Calculated properties

1. Sc4Ru2RhGa in R-3m: DFT-r2SCAN imaginary part of the dielectric constant due to interband transitions at 3 eV 12, imaginary part of the dielectric constant due to interband transitions at 5 eV 11
2. Y2ZrPt9 in P4/mmm: DFT-r2SCAN L* value 82, colour parameter a* -2, color parameter b* -3, C* value in CIELAB color space 4
3. rhombohedral NaHoS₂ in R3̄m: DFT-r2SCAN electron effective mass m* 0.54 m_0
4. Ca3N2 in C2/m: DFT-r2SCAN modulus of rigidity (G) 35.0 GPa, Young's modulus of elasticity 90.8 GPa, Poisson's ratio ν 0.30, D_calc 2.88 g/cc, K 74.7 GPa, A^U 1.3 [expt.: Ca3N2 (cubic, Ia-3): density 2.67 g/cm³ (298 K)]
5. orthorhombic ZnIn₂GaSn₂ in Ibam: DFT-r2SCAN unscreened Drude plasma frequency ħω_p 6.69 eV, minimum unscreened ħω_p over polarizations 6.36 eV, ħω of the lowest plasmon 12.33 eV, plasmonic quality factor −ε1/ε2 at 633 nm 0.85, solar absorptance of an opaque sample 21 %, daylight transmittance of a 10 nm film 10 %
6. Sc2RhPtGa4 in Amm2: DFT-r2SCAN 4s orbital population per Ga atom (occupied states) 1.1, Ga 4s-band center vs. EF (occupied states) -6.95 eV, 4p orbital population per Ga atom (occupied states) 2.3, Ga 4p-band center vs. EF (occupied states) -3.31 eV
7. triclinic CuMnNp₂O₈ in P1̄: r2SCAN+U formation energy -2.4 eV atom⁻¹
8. triclinic C₉H₁₄O₄S in P1̄: r2SCAN+rVV10 shifted to the HSE06 gap n(589 nm) at 38° from the a axis 1.58, 589 nm refractive index along an indicatrix axis inclined at 11° to b 1.62, n(589 nm) at 29° from c 1.68
9. triclinic Pr₂SiO₄(CO₃) in P1̄: DFT-r2SCAN m*_DOS (electrons) 3.9 m_0, conduction-band effective DOS at 300 K 1.9e+20 cm^-3, energy difference between the first and second conduction bands 0.35 eV, effective hole mass 3.1 m_0, density of states effective mass of holes 3.7 m_0, NV (300 K) 1.8e+20 cm^-3
10. BaAg2SiSe2S2 in C2: r2SCAN+rVV10 ratio of bulk to shear moduli (K/G) 2.46, longitudinal sound velocity 3.66 km s⁻¹, vt 1.88 km s⁻¹, average acoustic velocity 2.10 km s⁻¹, Debye characteristic temperature 216 K, minimum lattice thermal conductivity κ_min 0.49 W/(m K)
11. triclinic TlMoHCl₆ in P1: r2SCAN+U+rVV10 shifted to the HSE06 gap RI (long-wavelength limit) 2.06, high-frequency relative permittivity 4.23, index of refraction at 589 nm 2.29, long-wavelength birefringence 0.219, Δn(589 nm) 0.555, E_onset (direct absorption, α = 1/μm) 2.19 eV
12. CrHf3Te8 in R-3m: r2SCAN+rVV10 nearest-neighbour bond length d(Cr–Te) 2.78 Å, nearest-neighbour bond length d(Hf–Te) 2.87 Å